B hopping along Si⁰-Si²⁺-O at a Si(001)/SiO2 interface, model A (entry 40: Si-Si 2.36 Å, Si-O-Si 144°) with charge +1 | DFT-HSE06 | formation energy relative to the atom in crystalline Si and a host with the same charge 1.20 eV
O–Si(IV)–O diffusion step for gallium at the model E interface between Si(110) and SiO₂ (around site 30, Si–O–Si angles of 169° and 150°) in a cell carrying charge +1 | DFT-HSE06 | formation energy relative to the atom in crystalline Si and a host with the same charge 2.20 eV
Li hopping along O-Si⁴⁺-O at a thick Si(001)/SiO2 interface, model D (around 21: Si-O-Si 135° and 130°) with charge +1 | r2SCAN (CP2K, relaxed, mesh: 1, repeats: 2x1x1) | formation energy relative to the atom in crystalline Si and a host with the same charge -2.58 eV
P hopping along O-Si⁴⁺-O at a Si(111)/SiO2 interface, model E (around 34: Si-O-Si 155° and 145°) at +3.7% strain with charge +1 | HSE06 (CP2K, on a learned potential's structure) | formation energy relative to the atom in crystalline Si and a host with the same charge 1.82 eV